1. Hf2ZrNiCu2Ga3 (Amm2): r2SCAN shortest Cu–Ga bond length 2.47 Å, shortest Ni–Ga bond length 2.50 Å, shortest Hf–Ni bond length 2.65 Å, shortest Zr–Ni bond length 2.68 Å
2. Tl3Bi2PuTe6 (C2/m, no. 12): r2SCAN+rVV10 shortest Bi–Te bond length 3.14 Å, shortest Pu–Te bond length 3.15 Å, shortest Tl–Te bond length 3.40 Å
3. VP4O12 (C2/c): r2SCAN+U shortest P–O bond length 1.44 Å, shortest V–O bond length 1.85 Å
4. YbIn2Se4 (Cccm): r2SCAN+rVV10 shortest In–Se bond length 2.57 Å, shortest Yb–Se bond length 3.08 Å
5. ZnSe (R3m, no. 160): r2SCAN shortest Zn–Se bond length 2.45 Å
6. Zr4Fe2N (Fd-3m, no. 227): r2SCAN shortest Zr–N bond length 2.28 Å, shortest Zr–Fe bond length 2.64 Å
7. PtAg2Zn (P4/mmm): r2SCAN distance between nearest silver atoms 2.75 Å, shortest Pt–Zn bond length 2.75 Å
8. Ir4Pt (Immm, no. 71): r2SCAN distance between nearest iridium atoms 2.69 Å, distance between nearest platinum atoms 2.73 Å